DFT results

[DFT-PBEsol] Ca2TeO5 (space group C2/c) (remark: doubtful): hole mass (harmonic mean over directions) = 2.463 m_e
[DFT-PBE] lanthanum hafnium oxide pyrochlore (remark: doubtful): hole mass (harmonic mean over directions) = 1.347 m_e
[LAK] fluorite titania: hole mass (harmonic mean over directions) = 0.582 m_e; vs observed: TiO2 (anatase, I41/amd): hole mass 0.8 m_e
[DFT-PBE] Cd2SeSO8 (space group Pm), (001) plane strained biaxially by +2%, remaining dimensions unchanged (remark: doubtful): hole mass (harmonic mean over directions) = 2.362 m_e
[DFT-PBE] Cs3ZnCl5 (space group I4/mcm), +1% uniaxial strain along [100] (remark: doubtful): hole mass (harmonic mean over directions) = 2.323 m_e
[SCAN] wurtzite carborundum: hole mass (harmonic mean over directions) = 0.686 m_e; vs observed: SiC (alpha, wurtzite, P63mc): hole mass 1 m_e (300 K)
[DFT-PBEsol] ordered Li2MgSi0.5Ge0.5O4 (space group Pm) (remark: doubtful): hole mass (harmonic mean over directions) = 2.958 m_e
[PBE+U] Hf2ZrTiS8 (space group I-4): hole mass (harmonic mean over directions) = 0.540 m_e